Calculations on Ta2NbMo3 (space group R-3m) with PET-OMAD-S (machine-learned potential) yield a Voigt–Reuss–Hill shear modulus of 57.80 GPa, a Hill-averaged Young's modulus of 159.1 GPa, an elastic stiffness constant C11 of 302.2 GPa, an elastic stiffness constant C12 of 183.6 GPa, an elastic stiffness constant C13 of 166.2 GPa and an elastic stiffness constant C33 of 293.0 GPa.

Calculations on VMoS2Se2 (space group P3m1, no. 156) with rVV10 yield a lowest zone-center optical phonon frequency (negative if imaginary) of 25.66 1/cm.

With optB88-vdW, we obtain for Ir2Hf2Ca (space group I4/mmm, no. 139) a volume of 22.1 Å³ per atom.

Calculations on Ba2CN2BrI (space group Cm, no. 8) with MACE-MPA-0+D3(BJ) (machine-learned potential) yield a bulk modulus B of 37 GPa.

With PET-MAD-S 1.6 (machine-learned potential), we obtain for AuCa3N (space group Pm-3m, no. 221) (uniaxially strained by -2.4% along [001]) a total energy per atom referenced to zero strain of 4.091 meV atom⁻¹ and a uniaxial stress σ (positive in tension) of -2.478 GPa.

Calculations on CsAuS (space group Cmcm) with MACE-MPA-0 (machine-learned potential) (remark: doubtful: it relaxed to a cell whose proportions differ from the given one's by over 8%) yield a volume of 36.1 Å³ per atom.

Calculations on B4NP2As (space group Pm, no. 6) with GFN1-xTB (tight binding) yield a Voigt–Reuss–Hill shear modulus of 103.7 GPa, a Hill-averaged Young's modulus of 262.6 GPa, a ν (Hill average) of 0.266, a Vickers hardness HV from an empirical formula of 15.66 GPa, an aggregate compressional wave velocity VP of 9.273 km/s and a S-wave velocity of the polycrystalline material of 5.237 km/s.

As measured, Al0.5In0.5N (alloy, wurtzite, P63mc) has an optical gap of 2.56 eV (film, sputtered on sapphire, degenerate n-type 10^20-10^21 cm-3, Burstein-Moss shifted). With DD-r2SCANH, we obtain for AlInN2 (space group P3m1, no. 156) a calculated smallest direct gap of 2.411 eV.

Calculations on Ge2SSe3 (space group P-1, no. 2) with DFT-LDA yield a DOS near EF (about ±0.4 eV) of 0.401 states/eV per atom.

Calculations on orthorhombic tridymite (silica) (space group C222_1, no. 20) (pressurized to 1.5 GPa) with r2SCAN meta-GGA yield a lowest zone-center optical phonon frequency (negative if imaginary) of 56.57 1/cm.

Calculations on Ga2Zr3Hf (space group Fmm2, no. 42) with MACE-MPA-0 (machine-learned potential) yield a Voigt–Reuss–Hill shear modulus of 43.48 GPa, a Hill-averaged Young's modulus of 113.8 GPa, a ν (Hill average) of 0.309, an aggregate compressional wave velocity VP of 4.394 km/s, a S-wave velocity of the polycrystalline material of 2.311 km/s and a Debye characteristic temperature from elastic data of 282.9 K.

Calculations on IrBa2O4 (space group I4/mmm, no. 139) (-0.5% equibiaxial strain in (110)) with DFT (PBEsol) yield a volume of 14.9 Å³ per atom.

Calculations on Zn2PdLa (space group R3m, no. 160) with r2SCAN meta-GGA yield a volume of 21.2 Å³ per atom.

With AM05+SOC, we obtain for AgCuFe2O4 (space group P-6m2) a DOS near EF (about ±0.2 eV) of 0.850 states/eV per atom, a largest single-site spin moment (m_max) of 1.040 μ_B and a maximum absolute site-resolved orbital moment m_orb of 0.116 μ_B.

Calculations on Pb3Hf2SnO9 (space group P3m1) with DFT-LDA yield a calculated smallest direct gap of 3.008 eV.

With SevenNet-0 (machine-learned potential), we obtain for Sn4Cu2Ag (space group R-3m, no. 166) a heat of formation of -0.01 eV per atom.